First-principles data

| Crystal | Space group | Case | Method | Result |
|---|---|---|---|---|
| Heusler Cu2HfAl | Fm-3m | (111) surface, ending in Hf over Cu and, on the other side, ending in Cu over Al | r²SCAN | mean surface energy 2.03 J/m²; mean tensile surface stress averaged over directions 2.9 N/m |
| YNi2Ge2(1 0 1) slab | I4/mmm | terminated by Y over Ni and, on the other side, terminated by Ni over Ge | r²SCAN | mean surface energy 1.64 J/m²; mean tensile surface stress averaged over directions 0.7 N/m |
| Cd2BeO3(1 0 0) slab | Cmc21 | terminated by BeO over O and, on the other side, terminated by O over Cd | r²SCAN | mean surface energy 0.98 J/m²; mean tensile surface stress averaged over directions -0.2 N/m |
| LuYO3 | C2 | (11-1) surface, ending in O over LuO, O and 2 Y and, on the other side, ending in LuO3 over Lu2YO3 | r²SCAN | mean surface energy 1.40 J/m²; filled surface states above valence top 0.20 eV; empty surface states below conduction bottom 0.72 eV; mean tensile surface stress averaged over directions 0.4 N/m |
| Sc8Se(10-10) slab | P-62m | terminated by Sc over Sc and Sc and, on the other side, terminated by Sc2Se over Sc | r²SCAN | mean surface energy 1.22 J/m²; mean tensile surface stress averaged over directions 0.8 N/m |
| BaYMn2O5(1 0 0) slab | P4/mmm | terminated by BaYO2 over Mn2O3 and, on the other side, terminated by Mn2O3 over BaYO2 | r²SCAN | mean surface energy 1.37 J/m²; mean tensile surface stress averaged over directions 2.4 N/m |
| TbNi2B2C(0 0 1) slab | I4/mmm | terminated by B over 2 Ni and, on the other side, terminated by TbC over B | r²SCAN | mean surface energy 2.07 J/m²; mean tensile surface stress averaged over directions 1.0 N/m |
| Cu7Ag(1 1 0) slab | Cmmm | terminated by Ag over Cu and, on the other side, terminated by Cu over Cu, Cu and Cu | r²SCAN | mean surface energy 1.59 J/m²; mean tensile surface stress averaged over directions 1.6 N/m |